{"formula": "FrVTe2(001) surface", "sg": "C2/c, no. 15", "case": "11.3 Å slab", "xc": "r2SCAN+D3(BJ)", "remark": "doubtful: it includes the strain energy of another functional's geometry", "γ_surf [J/m²]": 0.45}
{"formula": "La8Bi2Sb3AsTe2", "sg": "P-1, no. 2", "xc": "DFT (r2SCAN)", "average DOS within approximately ±0.4 eV of the Fermi level [states/eV per atom]": 0.337, "excess enthalpy over a mechanical mixture of P-1 La4BiAs2Te and P-1 La4BiSb2Te [meV atom⁻¹]": -1.494}
{"formula": "K2PtC6N6", "sg": "P-31m, no. 162", "case": "Al_{C} defect, 1 out of 18", "xc": "DFT (r2SCAN)", "total magnetic moment per cell [Bohr magnetons]": 1, "largest atomic spin magnetic moment [Bohr magnetons]": 0.678}
{"formula": "Mg3Nb2O8", "sg": "C2/m", "case": "F substituting for O (next to 1 Nb), 1 in 16", "xc": "DSH", "remark": "doubtful", "computed widest band gap in the vicinity of the Fermi level [eV]": 4.049}